Q: What does PBE give for In substituting for Au (6-fold site) in Cs4Au7Sn2 in R-3m (1 in 14)?
A: The density of states within about 0.4 eV of the Fermi level is 0.320 states/eV per atom.

Q: What does LDA give for a two-dimensional structure of romarchite (tin monoxide) (1 monolayer)?
A: The ionization energy is 5.76 eV.
In experiments on SnO (P4/nmm), the ionisation energy is 4.65 eV (film, p-type, measured in air, photoelectron spectroscopy in air).

Q: What does PET-OMat-S (machine-learned potential) give for NbTaC in P3m1?
A: The volume is 14.1 Å³ per atom.

Q: What does HSE06 give for the (111) facet of cubic silver oxide (10.9 Å thick)?
A: The ionization energy is 5.71 eV.

Task: estimate the PBEsol result for the (10-10) facet of W2Ta in P-3m1 (11.8 Å thick) (remark: doubtful: it includes the strain energy of another functional's geometry).
Answer: surface energy 3.64 J/m²

Q: What does PBE+D3 give for a N-for-O substitution (N_O) (site 3 of 3) in β-gallium oxide (site fraction 1/18) (remark: doubtful: it includes the strain energy of another functional's geometry)?
A: The substitution energy is 4.54 eV.

Task: estimate the PBEsol result for the (110) surface of half-Heusler LuNiSb in F-43m (4.4 Å film).
Answer: ionization energy 3.57 eV

Q: What does optB88-vdW give for a neutral Ga antisite on the Se site (Ga_Se) (site 3 of 4) in Ga3InSe4 in P3m1 (vs. pure elements, 32 atoms/cell) (remark: doubtful: it includes the strain energy of another functional's geometry)?
A: The formation energy is 2.65 eV.

Q: What does PBE+D3(BJ) give for a sheet of TiSSe in P63mc (4 layers) (remark: doubtful: the gap is so narrow that the bands may be crossed or inverted)?
A: The calculated band gap is 0.08 eV.

Q: What does GFN1-xTB (tight binding) give for Si3C in P-4m2?
A: The density of states within about 0.4 eV of the Fermi level is 0.119 states/eV per atom.

Q: What does AM05 give for a two-dimensional structure of Bi2Sb4Se3Te6?
A: The ionization energy is 5.07 eV.

Q: What does PBEsol give for PbInNb6 in Pm-3?
A: The volume is 18.4 Å³ per atom.